When a pair made of antimony on a lattice site and zinc on a lattice site in c-Si (charge -1, atom: Sb with 3 Si at 2.54 to 2.55 Å and 1 Zn at 2.57 Å, part of the defect) is calculated with PBEsol ΔSCF on r2SCAN geometries (remark: such values missed their lab check, which had only other elements; one k-point can split like atoms by about 0.3 eV), the ΔE_B(Sb 3d) relative to Sb_Si (q = +1) is -1.07 eV.